Calculated properties

Formula; System; Functional; Remark; Result
acid dissociation [MoO₂(C₂HO₄)₂(H₂O)] ⇌ [MoO₂(C₂H₂O₄)(C₂O₄)(OH)]⁻ + H⁺ in water; ligand, in any protonation state: oxalate; LC-ωPBE-D3(BJ)/SMD//B3LYP-D4 with no outer waters and a literature proton hydration energy; "the same calculation in ωB97M-V/SMD missed its lab check; the method's mean absolute error on like measurements is 4.1 log units"; pKa value at 25 °C -5.6
B2H6 adsorbed on hydroxylated monoclinic HfO2(001), with 7.6 bridging OH per nm²; coverage 0.95 per nm², reacted: 1 of its B on 1 O, 1 of its H on 1 Hf, rearranged, and in the adsorbate 1 B-H bond opened; ωB97M-V//r²SCAN+rVV10; "not checked against measurements; other products may be lower"; energy change on reactive adsorption of the gas-phase molecule (negative if exothermic) -1.12 eV